clean Mo(110), WF6 adsorbed, 1.12 nm² cell | r2SCAN+rVV10 (remark: the adsorbed molecule has a nearly broken bond) | d(W_ads–Mo_surf), shortest: 2.49 Å